First-principles data

reaction Ru(C6H6)(tmm)* → Ru(CH2C(CH)CH2)(C6H6)* + H* on Ru(0001) precovered with 12.6 O per nm², 1.59 nm² cell, tmm: trimethylenemethane by optB88-vdW//rev-vdW-DF2 (remark: this method puts whole depositions too far uphill; includes a transfer of charge that depends on the cell, and is probably overstated) → ΔrE for separately adsorbed species 0.42 eV
clean W(110) surface, reaction C4H7O* + H2O → butanal + OH* at a full inhibitor layer of butanal (bound by butanal → C4H7O* + ½ H2; 4.0 per nm²), 1.48 nm² cell by optB88-vdW//r2SCAN+rVV10 (remark: r2SCAN+rVV10 missed its lab check on layers' densities and losses) → reaction energy before product desorption, relative to the separated reactants -0.36 eV
pristine TiN(100), reaction [C4H9S]* + MoF6 → F* + [C4H9S]MoF5 at a full inhibitor layer of butanethiol (bound by BuSH → C4H9S* + ½ H2; 5.6 per nm²), less one molecule per cell,, 1.78 nm² cell by rev-vdW-DF2//r2SCAN+rVV10 (remark: not checked against measurements; the reference layer relaxed to a lower form) → reaction energy from the separated reactants to the separated products 0.22 eV
hydrogenated amorphous silicon, with 10% H (modelled as H12Si108), reaction Si-Si + H2 → Si-H + H-Si of one molecule with one Si-Si bond, at one 2.43 Å bond picked for a low product, with the attacked Si bonded to 4 Si, and the leaving Si to 4 Si at angles of 62°, 91° and 119° to the bond by r2SCAN+rVV10 (remark: this method missed its lab check on reaction energies; a learned potential made the glass; some cells of the glass have a lower form) → ΔE_rxn (vs. free molecule + empty glass, negative = favourable) -1.30 eV
dissociation of adsorbed SiH₂F into SiH₂* and F* on Si-terminated TaSi₂(101̄2) by optB88-vdW//rev-vdW-DF2 (remark: not checked against measurements) → ΔrE for separately adsorbed species 0.03 eV
amorphous MoO3 with 4.1 OH per nm² (a model of molybdenum's native oxide), reaction O-H* + MoO2Cl2 → O-MoO2Cl* + HCl at a full inhibitor layer of 3-hexyne (bound by hexyne + H* → C6H11*; 2.7 per nm²), less one molecule per cell,, 1.46 nm² cell by HSE06-D3(BJ)//r2SCAN+rVV10 (remark: not checked against measurements; one patch of a glass that a learned potential made) → reaction energy from the separated reactants to the separated products 0.67 eV
dissociation of adsorbed AlH₂F into AlHF* and H* on Al-terminated RuAl(100) by optB88-vdW//rev-vdW-DF2 (remark: this method puts whole depositions too far uphill) → ΔrE for separately adsorbed species 0.49 eV
reaction HCHO(a) → HCO(a) + H(a) on IrSi(011), Si termination, b < a < c axis convention by optB88-vdW//rev-vdW-DF2 (remark: not checked against measurements) → ΔrE for separately adsorbed species 0.21 eV
non-crystalline Al₂O₃ with 7.2 surface OH groups per square nanometer, reaction Mo(C6H6)2 → Mo(C6H6)* + C6H6 at a full inhibitor layer of bis(dimethylamino)dimethylsilane (bound by SiMe2(NMe2)2 + H* → SiC4H12N* + C2H7N; 1.8 per nm²), 1.11 nm² cell by rev-vdW-DF2//r2SCAN+rVV10 (remark: not checked against measurements; a structure isn't fully relaxed; one patch of a glass that a learned potential made; the slab has a lower form) → reaction energy from the separated reactants to the separated products 2.19 eV
CH₃C(CH₂)C(CH₂)CH₂* dissociation to CH₂C(CH₂)C(CH₂)CH₂* + H* over the Ru/Si-terminated CsCl-type RuSi(110) slab by RPBE//rev-vdW-DF2 (remark: not checked against measurements) → ΔrE for separately adsorbed species 0.64 eV
clean Co(0001) surface, reaction Ru(tmm)(CO)3 → C7H5O3Ru* + H* (by C-H scission; Ru(tmm)(CO)3 = tricarbonyl(trimethylenemethane)ruthenium) at a full inhibitor layer of ethanol (bound by EtOH → C2H5O* + ½ H2; 5.4 per nm²), 1.47 nm² cell by rev-vdW-DF2//r2SCAN+rVV10 (remark: not checked against measurements; the inhibitors move aside, over an unknown barrier) → reaction energy before product desorption, relative to the separated reactants 1.01 eV
decomposition of surface-bound CCCC to CCC* and a carbon adatom on Si-terminated C54 TiSi₂ (111) by rev-vdW-DF2 (remark: not checked against measurements; the surface itself rearranges) → ΔrE for separately adsorbed species -0.51 eV